First-principles data

rev-vdW-DF2 predicts that the band of the antisymmetric C-H stretch of CH3 bonded to C (the lower in wavenumber of 2 such; 2 modes per cell) at the reacting site after the step O-H* + Hf(MeCp)2Me(OMe) → O-Hf(MeCp)2(OMe)* + CH4 on α-cristobalite SiO2(101) slab bearing 4.9 single silanols (≡Si-OH) per square nanometer of surface (cell area 1.6 nm²) (remark: the product may have lower forms) has an average length of the stretching bonds of 1.102 angstrom.